Simulation summary

Mg2NiRhAs2 [Pmn21], (120) surface, no spin by r²SCAN -> vacuum work function 4.25 eV
CsCuHfTe$_{3}$(011) surface [Cmcm] by r2SCAN+rVV10 -> vacuum work function 4.23 eV
MgZr$_{2}$N$_{3}$(101) surface [Pnma] by r²SCAN -> vacuum work function 2.39 eV
Ta$_{2}$S$_{3}$(0001) surface [P6$_{3}$/mmc] by r²SCAN -> vacuum work function 5.49 eV
Mn$_{2}$FeRh$_{4}$Sb(001) surface [Pmmn] by r²SCAN -> vacuum work function 4.44 eV
LuNiIn$_{2}$(130) surface [Cmcm], spin polarization neglected by r²SCAN -> vacuum work function 3.90 eV
L12 ScAl$_{3}$(110) surface by r²SCAN -> vacuum work function 4.00 eV
Zr2Ge3 [Pmmn], (111) surface by r²SCAN -> vacuum work function 4.19 eV
MgMo5Zn4Ga10 [I4/m], (312) surface by r²SCAN -> vacuum work function 4.28 eV
Nb$_{2}$B$_{3}$(151) surface [Cmcm] by r²SCAN -> vacuum work function 3.93 eV
TaGaAs(001) surface [P4/nmm] by r²SCAN -> vacuum work function 5.00 eV
Nb$_{5}$Co(111) surface [Cmmm], spin polarization neglected by r²SCAN -> vacuum work function 3.95 eV
Th$_{4}$ZrAgIn$_{2}$(321) surface [I4/mcm] by r²SCAN -> vacuum work function 3.58 eV
alpha-Zr [P63/mmc], (10-10) surface by r²SCAN -> vacuum work function 3.75 eV [experiment: Zr (α, P63/mmc): work function 4.05 eV]
TiNiZn$_{2}$(110) surface [Fm$\bar{3}$m], spin polarization neglected by r²SCAN -> vacuum work function 4.48 eV
Sc3Se4 [I4/mmm], (100) surface by r²SCAN -> vacuum work function 3.82 eV